{"formula": "Cu(111) (clean surface)", "case": "RuO4 adsorbed on a full inhibitor layer of ethanethiol (bound by EtSH → C2H5S* + ½ H2; 6.1 per nm²), less one molecule per cell,, 1.48 nm² cell", "xc": "r2SCAN+rVV10", "remark": "the inhibitors move aside, over an unknown barrier", "shortest distance from the molecule's O to the surface's Cu [Å]": 1.90, "Δz of the precursor's Ru from the undisturbed layer's top heavy atom, positive above it [Å]": -1.5, "net Bader charge of the adsorbed molecule [e]": -1.48}